DFT results

compound & space group & case & method & result \\
\hline
NiP4O11 & P21/c & - & r²SCAN+U and HSE06 & strongest infrared line 951 cm-1; strongest infrared line's intensity 1301 km/mol; total infrared intensity 11484 km/mol; highest polar longitudinal frequency 1407 cm-1 \\
orthorhombic MnSnSb$_{2}$O$_{8}$ & Cmmm, No. 65 & at 300 K & r²SCAN+U & frequency below which heat is carried in 100 nm grains (50%) 119 cm-1; frequency below which heat is carried in 100 nm grains (90%) 267 cm-1 \\
trigonal iron trichloride & P312, No. 149 & - & r²SCAN+U+rVV10 & mean on site force constant (Fe) 146 N/m; mean on site force constant (Cl) 87 N/m \\
monoclinic Sr$_{2}$ScSbO$_{6}$ & P2$_{1}$/c, No. 14 & at 600 K & r²SCAN & lattice thermal conductivity (a) 2.0 W/(m K); lattice thermal conductivity (b) 2.1 W/(m K); lattice thermal conductivity (c) 1.9 W/(m K) \\
Ag2ZnI4 & Pmn21 & - & r²SCAN+rVV10 & theoretical non-polar reference's band gap 2.02 eV \\
monoclinic bismuth metasilicate & C2/c, No. 15 & - & r²SCAN & strongest infrared line 900 cm-1; strongest infrared line's intensity 1298 km/mol; total infrared intensity 8677 km/mol; highest polar longitudinal frequency 985 cm-1 \\
orthorhombic Sr$_{2}$BiGaS$_{5}$ & Cmc2$_{1}$, No. 36 & - & r²SCAN+rVV10 and r²SCAN & strongest Raman line 300 cm-1; strongest Raman line percent of area 13; strongest Raman line efficiency 600 ×10⁻⁹ per cm per sr; total Raman efficiency 4700 ×10⁻⁹ per cm per sr; mean electronic permittivity 6.25 \\
Ba2ReO5 & Pnma & - & r²SCAN & rms displacement at 298 K (O, a) 0.107 Å; rms displacement at 298 K (O, b) 0.112 Å; rms displacement at 298 K (O, c) 0.105 Å \\
orthorhombic SrMgSi & Pnma, No. 62 & - & r²SCAN & mean phonon frequency (Sr) 108 cm-1; mean phonon frequency (Mg) 211 cm-1; mean phonon frequency (Si) 214 cm-1 \\
cubic Nb$_{3}$Co$_{2}$Si & Fd$\bar{3}$m, No. 227 & - & r²SCAN & mean on site force constant (Nb) 152 N/m; mean on site force constant (Co) 177 N/m; mean on site force constant (Si) 198 N/m \\
hexagonal Rb$_{3}$W$_{2}$Cl$_{9}$ & P6$_{3}$/mmc, No. 194 & - & r²SCAN+U+rVV10 & mean phonon frequency (Rb) 61 cm-1; mean phonon frequency (W) 127 cm-1; mean phonon frequency (Cl) 176 cm-1 \\
monoclinic ordered Cd$_{0.5}$Zn$_{0.5}$Te & Cm, No. 8 & - & r²SCAN+rVV10 and r²SCAN & elastic constant (C46) 5.4 GPa \\